crystal, symmetry, case, method, remark, result
Si3Ge (P-4m2) with Al on 6.25% of the Ge sites (7.5×10²⁰ cm⁻³), -, "ordered alloy, periodic array of neutral dopants, at the undoped r2SCAN lattice, no spin-orbit coupling", r2SCAN, not checked against measurements, energy of the conduction valley at 0.33 of the way from Γ to Z relative to the band edge (undoped host) 0.189 eV; change on doping in the energy of the conduction valley at 0.33 of the way from Γ to Z relative to the band edge -0.024 eV
CdY2Ge2, "P4/mbm, tetragonal", r2SCAN structure, r2SCAN+SOC, -, Fermi velocity averaged over the Fermi surface 5.37 ×10⁵ m/s